Computed values

Q: What does r2SCAN+U give for rhombohedral NiPdO3 (R-3, rhombohedral)?
A: The magnetic moment is 0.0 μB/atom.

Task: estimate the r2SCAN+rVV10 result for CuZnAlCrSe4 (C2).
Answer: magnetic moment 0.5 μB/atom

Task: estimate the r2SCAN+U result for Cu4CoO5 (C2/c).
Answer: formation energy -0.9 eV/atom

Q: What does r2SCAN+rVV10 give for monoclinic HgAu2Se2 (C2/m, monoclinic)?
A: The density is 10.12 g/cm³, the energy above competing phases is 26 meV/atom, the cohesive energy is 2.87 eV/atom and the states at Fermi level is 0.01 per eV per atom.